Simulation summary

1. (001) Ir4BaGe6 surface [I-42m], thickness t = 9.0 Å: HSE06 electronic density of states near the Fermi level (within about 0.2 eV) 0.298 states/eV per atom
2. (0001) GaZn2Rh surface [P63/mmc], thickness t = 15.8 Å: r²SCAN+D3(BJ) electronic density of states near the Fermi level (within about 0.2 eV) 0.453 states/eV per atom